DFT results

Q: What does SCAN give for Cs3Bi2AsF18 (P-3) (remark: doubtful: it includes the strain energy of another functional's geometry)?
A: The ΔH<sub>mix</sub> relative to CsAsF<sub>6</sub> (R-3) and CsBiF<sub>6</sub> (R-3) is 2.349 meV/atom.